DFT results

compound  symmetry  theory  lowest optical-branch frequency at the BZ center (negative for an imaginary mode) [cm-1]
CoCu  P-6m2, #187  PET-OMat-S (machine-learned potential)  110.9